crystal	symmetry	system	theory	remark	D(E) averaged from about 0.4 eV below to about 0.4 eV above E_F [states/eV per atom]
HfZrNi2Ge4	#99	-	HSE06	-	0.425
TiIrSi	#157	neutral Ti-on-Ir antisite defect (Ti_Ir), 27-site supercell	HSE06	doubtful: the average over energy may be far from the value at the Fermi level itself, and can even change the other way	0.332